Computed values

Q: What does r²SCAN+U give for Ra₂YCu₂CoO₇ (Pmmm)?
A: The electron density of states mass is 2.1 m_e, the effective density of conduction states at 300 K is 7.4e+19 per cm³, the distance to the next conduction band of its spin is 0.01 eV, the hole mass is 0.59 m_e, the hole density of states mass is 2.9 m_e and the effective density of valence states at 300 K is 1.2e+20 per cm³.

Task: estimate the r²SCAN+rVV10 result for Sr3BiP (Pm-3m).
Answer: electron density of states mass 0.058 m_e, effective density of conduction states at 300 K 3.5e+17 per cm³, distance to the next conduction band 0.50 eV, hole mass 0.33 m_e, hole density of states mass 0.57 m_e and effective density of valence states at 300 K 1.1e+19 per cm³

Q: What does r2SCAN give for TlGaF₄ (C2/c)?
A: The electron density of states mass is 0.54 m_e, the effective density of conduction states at 300 K is 9.9e+18 per cm³, the distance to the next conduction band is 1.15 eV, the hole mass is 5.6 m_e, the hole density of states mass is 15 m_e and the effective density of valence states at 300 K is 1.5e+21 per cm³.

Q: What does r2SCAN give for Na₆Sn₂S₇ (C2/c)?
A: The electron density of states mass is 0.38 m_e, the effective density of conduction states at 300 K is 6e+18 per cm³, the distance to the next conduction band is 0.48 eV, the hole mass is 3.3 m_e, the hole density of states mass is 4.3 m_e and the effective density of valence states at 300 K is 2.3e+20 per cm³.

Task: estimate the r2SCAN result for orthorhombic ZnSb (Pbca).
Answer: electron density of states mass 0.61 m_e, effective density of conduction states at 300 K 1.2e+19 per cm³, distance to the next conduction band 0.19 eV, hole mass 0.21 m_e, hole density of states mass 0.38 m_e and effective density of valence states at 300 K 5.9e+18 per cm³
Experimentally, it has a hole mass of 0.53 m_e (orthorhombic).

Task: estimate the r²SCAN+rVV10 result for K₂TcBr₆ (Fm-3m).
Answer: electron density of states mass 2.5 m_e, effective density of conduction states at 300 K 9.9e+19 per cm³, distance to the next conduction band of its spin 0.16 eV, hole mass 1.7 m_e, hole density of states mass 4.1 m_e and effective density of valence states at 300 K 2.1e+20 per cm³

Task: estimate the r²SCAN+U result for La2CuCoO6 (R-3).
Answer: electron density of states mass 2.9 m_e, effective density of conduction states at 300 K 1.3e+20 per cm³, distance to the next conduction band of its spin 1.13 eV, distance to the conduction bottom of the other spin 0.51 eV, hole mass 0.67 m_e and hole density of states mass 1.8 m_e

Q: What does r²SCAN+rVV10 give for C₁₀H₁₄ClN₅O₄ (P2₁/m)?
A: The electron density of states mass is 8.1 m_e, the effective density of conduction states at 300 K is 5.8e+20 per cm³, the distance to the next conduction band is 0.00 eV, the hole mass is 18 m_e, the hole density of states mass is 12 m_e and the effective density of valence states at 300 K is 1.1e+21 per cm³.

Q: What does r2SCAN give for K2B4O5(OH)4·H2O (P-1)?
A: The electron density of states mass is 0.61 m_e, the effective density of conduction states at 300 K is 1.2e+19 per cm³, the distance to the next conduction band is 1.70 eV, the hole mass is 36 m_e, the hole density of states mass is 16 m_e and the effective density of valence states at 300 K is 1.5e+21 per cm³.

Q: What does r²SCAN+rVV10 give for C₈H₄B₂S₆ (P2₁/c)?
A: The electron density of states mass is 4.3 m_e, the effective density of conduction states at 300 K is 2.2e+20 per cm³, the distance to the next conduction band is 0.07 eV, the hole mass is 3.4 m_e, the hole density of states mass is 3.9 m_e and the effective density of valence states at 300 K is 1.9e+20 per cm³.

Q: What does r2SCAN give for Cs₂TiSnO₄ (Pmmn)?
A: The electron density of states mass is 1.9 m_e, the effective density of conduction states at 300 K is 6.3e+19 per cm³, the distance to the next conduction band is 0.30 eV, the hole mass is 3.1 m_e, the hole density of states mass is 8.0 m_e and the effective density of valence states at 300 K is 5.7e+20 per cm³.

Task: estimate the r2SCAN result for Na2Li2PaSe4 (C2/m).
Answer: electron density of states mass 4.8 m_e, effective density of conduction states at 300 K 2.7e+20 per cm³, distance to the next conduction band of its spin 0.04 eV, distance to the conduction bottom of the other spin 0.52 eV, hole mass 20 m_e and hole density of states mass 12 m_e

Task: estimate the r²SCAN+rVV10 result for KMgSb (P4/nmm).
Answer: electron density of states mass 0.41 m_e, effective density of conduction states at 300 K 6.6e+18 per cm³, distance to the next conduction band 0.21 eV, hole mass 0.62 m_e, hole density of states mass 3.5 m_e and effective density of valence states at 300 K 1.7e+20 per cm³

Task: estimate the r²SCAN+rVV10 result for C₇H₂₀Cl₃CoN₄O₅ (Pc).
Answer: electron density of states mass 9.0 m_e, effective density of conduction states at 300 K 6.8e+20 per cm³, distance to the next conduction band 0.00 eV, hole mass 9.8 m_e, hole density of states mass 14 m_e and effective density of valence states at 300 K 1.3e+21 per cm³

Task: estimate the r2SCAN result for Cu₂HfTe₂S (C2/m).
Answer: electron density of states mass 1.4 m_e, effective density of conduction states at 300 K 4.1e+19 per cm³, distance to the next conduction band 0.37 eV, hole mass 0.36 m_e, hole density of states mass 0.68 m_e and effective density of valence states at 300 K 1.4e+19 per cm³

Task: estimate the r²SCAN+rVV10 result for C₈H₁₈N₈O₄S₂ (P2₁/c).
Answer: electron density of states mass 7.7 m_e, effective density of conduction states at 300 K 5.4e+20 per cm³, distance to the next conduction band 0.00 eV, hole mass 5.3 m_e, hole density of states mass 6.7 m_e and effective density of valence states at 300 K 4.4e+20 per cm³

Task: estimate the r²SCAN+rVV10 result for CrB6H16 (P-1).
Answer: electron density of states mass 3.6 m_e, effective density of conduction states at 300 K 1.7e+20 per cm³, distance to the next conduction band of its spin 2.97 eV, distance to the conduction bottom of the other spin 0.42 eV, hole mass 11 m_e and hole density of states mass 7.7 m_e

Q: What does r2SCAN give for CuNbO₃ (C2/m)?
A: The electron density of states mass is 8.2 m_e, the effective density of conduction states at 300 K is 5.9e+20 per cm³, the distance to the next conduction band is 0.42 eV, the hole mass is 16 m_e, the hole density of states mass is 17 m_e and the effective density of valence states at 300 K is 1.8e+21 per cm³.

Task: estimate the r²SCAN+rVV10 result for Fr₄HgP₂ (R-3m).
Answer: electron density of states mass 0.25 m_e, effective density of conduction states at 300 K 3.2e+18 per cm³, distance to the next conduction band 1.26 eV, hole mass 1.1 m_e, hole density of states mass 2.2 m_e and effective density of valence states at 300 K 8e+19 per cm³

Task: estimate the r2SCAN result for CaCu₂SiSe₄ (I-42m).
Answer: electron density of states mass 0.19 m_e, effective density of conduction states at 300 K 2.1e+18 per cm³, distance to the next conduction band 0.40 eV, hole mass 0.84 m_e, hole density of states mass 1.3 m_e and effective density of valence states at 300 K 3.7e+19 per cm³

Q: What does r²SCAN+U give for NaMn(AsO₄)(CO₃) (P2₁)?
A: The electron density of states mass is 4.8 m_e, the effective density of conduction states at 300 K is 2.6e+20 per cm³, the distance to the next conduction band of its spin is 0.06 eV, the hole mass is 14 m_e, the hole density of states mass is 11 m_e and the effective density of valence states at 300 K is 8.7e+20 per cm³.

Task: estimate the r²SCAN+rVV10 result for Rb2SrCd2S4 (C2/m).
Answer: electron density of states mass 0.30 m_e, effective density of conduction states at 300 K 4.2e+18 per cm³, distance to the next conduction band 1.09 eV, hole mass 1.3 m_e, hole density of states mass 3.4 m_e and effective density of valence states at 300 K 1.6e+20 per cm³

Q: What does r2SCAN give for Ra₃SeO₆ (R-3)?
A: The electron density of states mass is 0.38 m_e, the effective density of conduction states at 300 K is 5.8e+18 per cm³, the distance to the next conduction band is 1.76 eV, the hole mass is 7.7 m_e, the hole density of states mass is 26 m_e and the effective density of valence states at 300 K is 3.3e+21 per cm³.

Task: estimate the r²SCAN+rVV10 result for C₁₀H₂₀O₇ (P-1).
Answer: electron density of states mass 1.6 m_e, effective density of conduction states at 300 K 5.1e+19 per cm³, distance to the next conduction band 0.21 eV, hole mass 4.2 m_e, hole density of states mass 8.8 m_e and effective density of valence states at 300 K 6.6e+20 per cm³

Task: estimate the r2SCAN result for Tm₅Ru₂O₁₂ (C2/m).
Answer: electron density of states mass 7.2 m_e, effective density of conduction states at 300 K 4.8e+20 per cm³, distance to the next conduction band of its spin 0.04 eV, hole mass 20 m_e, hole density of states mass 12 m_e and effective density of valence states at 300 K 1e+21 per cm³

Q: What does r2SCAN give for Na₃Np₃GeS₈ (R-3m)?
A: The electron density of states mass is 6.5 m_e, the effective density of conduction states at 300 K is 4.2e+20 per cm³, the distance to the next conduction band of its spin is 0.00 eV, the distance to the conduction bottom of the other spin is 0.92 eV, the hole mass is 3.3 m_e and the hole density of states mass is 2.7 m_e.

Task: estimate the r2SCAN result for Na₃Ce₂NpS₆ (C2/m).
Answer: electron density of states mass 1.2 m_e, effective density of conduction states at 300 K 3.2e+19 per cm³, distance to the next conduction band of its spin 0.10 eV, distance to the conduction bottom of the other spin 0.33 eV, hole density of states mass 17 m_e and effective density of valence states at 300 K 1.7e+21 per cm³

Q: What does r²SCAN+U give for Li₆Cr₂O₇ (P-1)?
A: The electron density of states mass is 15 m_e, the effective density of conduction states at 300 K is 1.5e+21 per cm³, the distance to the next conduction band of its spin is 0.02 eV, the hole mass is 10 m_e, the hole density of states mass is 11 m_e and the effective density of valence states at 300 K is 9e+20 per cm³.

Task: estimate the r2SCAN result for CaWN3 (C2/m).
Answer: electron density of states mass 1.5 m_e, effective density of conduction states at 300 K 4.8e+19 per cm³, distance to the next conduction band 0.61 eV, hole mass 2.2 m_e, hole density of states mass 8.2 m_e and effective density of valence states at 300 K 5.9e+20 per cm³

Q: What does r2SCAN give for LiSrLaTeO₆ (F-43m)?
A: The electron density of states mass is 7.1 m_e, the effective density of conduction states at 300 K is 4.7e+20 per cm³, the distance to the next conduction band is 0.03 eV, the hole mass is 2.0 m_e, the hole density of states mass is 5.9 m_e and the effective density of valence states at 300 K is 3.6e+20 per cm³.

Q: What does r2SCAN give for Na₃PdIn₃O₈ (R-3m)?
A: The electron density of states mass is 2.1 m_e, the effective density of conduction states at 300 K is 7.7e+19 per cm³, the distance to the next conduction band is 0.67 eV, the hole mass is 2.3 m_e, the hole density of states mass is 7.0 m_e and the effective density of valence states at 300 K is 4.6e+20 per cm³.

Task: estimate the r²SCAN+rVV10 result for CsNaMoS₄ (P2₁/m).
Answer: electron density of states mass 1.8 m_e, effective density of conduction states at 300 K 5.8e+19 per cm³, distance to the next conduction band 0.28 eV, hole mass 1.6 m_e, hole density of states mass 3.2 m_e and effective density of valence states at 300 K 1.4e+20 per cm³